Calculated properties

## adsorbed Ti monomer on Al(111) stretched biaxially by 1.5%
transition-state theory on PBEsol with r²SCAN+rVV10's prefactor results
remark: not checked against measurements
adatom hop rate per path along the easy diffusion direction at 25 °C: 2.4e+09 s⁻¹
adatom hop rate per path along the easy diffusion direction at 100 °C: 1e+10 s⁻¹
adatom hop rate per path along the easy diffusion direction at 250 °C: 5.3e+10 s⁻¹
adatom hop rate per path along the easy diffusion direction at 400 °C: 1.3e+11 s⁻¹

## luzonite-type Ga3AlAs4, Zn_Ga defect, alloy with ordered site occupancies
DD-RSH-CAM results
shortest Zn–As bond length, q = -1: 2.46 Å
off-center distance of the Zn dopant, charge state -1: 0.00 Å

## galena (PbS) (Fm-3m), Be on Pb's site, with the pure elements as reservoirs
rev-vdW-DF2 with HSE06 band edges results
remark: not checked against measurements
defect formation energy with EF halfway between the VBM and CBM: 0.14 eV
stable charge state q at midgap EF: 0.00 e

## Ni1 Si1 (Pnma), vacancy-mediated migration of Hf, substitutional on the Ni site, paired with a Ni vacancy, b < a < c setting
PBEsol on r²SCAN geometries results
remark: not checked against measurements; the host rearranges differently round the pair and the lone vacancy
vacancy–solute binding energy, positive for attraction: 0.71 eV

## HfO2:La (Pca2₁, La on 6.25% of cation sites, 1.56% of O sites vacant for charge balance), dopants filling adjacent (010) cation planes in turn, relaxed lattice, Hf30La2O63 simulation cell
HSE results
remark: not checked against measurements
lattice parameter a: 5.281 Å
lattice constant b: 5.064 Å
lattice constant c: 5.104 Å

## amorphous oxide of Ga and Zn in the atomic ratio 1:1, O atom (bonded to 3 Ga; 3.38 Å from the defect) at an O vacancy (charge 0; the missing O was bonded to 3 Ga; nearest metals Ga at 1.6 Å, Ga at 1.7 Å, Ga at 2.4 Å, Zn at 3.0 Å and Zn at 3.4 Å)
HSE06 on r²SCAN geometries results
remark: such values missed their lab check; a learned potential made the glass
C_Q (e²qQ/h) of ¹⁷O: 5.45 MHz

## the reaction NH3* → NH2* + H* on Si-terminated NbSi2(10-12) precovered with 5.9 N per nm², 1.53 nm² cell
RPBE//rev-vdW-DF2 results
remark: the surface itself rearranges; the layer rearranges into a lower form than its reference; an adsorbed state may be short-lived; the layer has a lower arrangement that the search missed; counts from the reactant's rearranged layer; the top may be too high, as its layer is in a higher form than the reactant's
intrinsic activation energy of the surface step, from the adsorbed reactant: 1.32 eV

## an intermediate of the gas-phase insertion Ga(CH3)3 + SiHCl → Ga(SiHClCH3)(CH3)2, singlet, whose only reacting bonds are the old Ga-C and the new Si-C, off the path
r²SCAN-D4//ωB97X-D3(BJ) results
remark: not checked against measurements
298 K enthalpy referenced to the isolated reactants: -87.7 kJ/mol